Calculated properties

Formula & Space group & System & Functional & Remark & CBM effective mass [mₑ] \\
\hline
TiGeO4 & F-43m & on the lattice of SiGeO4 & GGA-PBE & doubtful & 3.65 \\
Mg$_{3}$HgF$_{8}$ & C2/m & - & GGA-PBE & - & 0.67 \\
YSc$_{2}$Ga$_{3}$N$_{6}$ & Cm & - & GGA-PBE & - & 0.44 \\
cubic perovskite SrHfO$_{3}$ & - & - & AM05 & - & 0.47 \\
HfZr3O8 & I-42m & at 3 GPa & r²SCAN & - & 0.85 \\
Ge$_{3}$HfTi$_{2}$O$_{9}$ & P4mm & - & LDA & - & 1.11 \\
CuAlNF & P3m1 & - & r²SCAN & - & 0.50 \\
SnGeSeTe & P4mm & - & GGA-PBE & doubtful: the gap is so narrow that the bands may be inverted & 0.22 \\
Cd$_{5}$HgS$_{6}$ & Cm & - & r²SCAN & - & 0.13 \\
PbFCl-type SrFCl & - & uniaxial [100] strain of +3%, laterally clamped & r²SCAN & - & 0.56 \\
SnGeSi2O8 & Immm & +2% uniaxial strain along [100], other dimensions held & GGA-PBEsol & - & 0.28 \\
B$_{6}$N$_{5}$P & Cm & biaxial ε$_{∥}$ = -2%, (010) plane & GFN1-xTB (tight binding) & - & 1.31 \\
Rb$_{2}$SiBrI$_{5}$ & I4mm & - & r²SCAN & - & 0.31 \\
Sr$_{2}$ZrSnO$_{6}$ & I4/m & +2.25% biaxial strain in (001), no Poisson relaxation & GGA-PBEsol & - & 0.50 \\
cubic Rb2SiF6 & Fm-3m & - & GGA-PBEsol & - & 0.53 \\
HfZrGe2O8 & Pmmm & +2% biaxial strain in the (001) plane & GGA-PBEsol & - & 0.22 \\
Ruddlesden–Popper Li$_{2}$SrNb$_{2}$O$_{7}$ & I4/mmm & +0.5% axial strain in the [001] direction & LDA & - & 0.39 \\
ZrO2 & P42/nmc & at 8 GPa & BLYP & - & 0.79 \\
GaAl$_{3}$N$_{4}$ & Cm & biaxial ε$_{∥}$ = -2.25%, (001) plane & LDA & - & 0.31 \\
GeSi$_{2}$O$_{6}$ & C2 & - & rSCAN & - & 0.53 \\
NaCuO & P4/mmm & - & GGA-PBEsol & - & 0.54 \\
YInAlN$_{3}$ & P2$_{1}$ & sheared by +1.2% between the [100] and [010] axes & GGA-PBEsol & - & 0.37 \\
SnGe$_{3}$TeSe$_{3}$ & Pm & - & LDA & - & 0.21 \\
cotunnite-type SrH$_{2}$ & - & biaxial ε$_{∥}$ = -1.2%, (001) plane & WC & - & 0.56 \\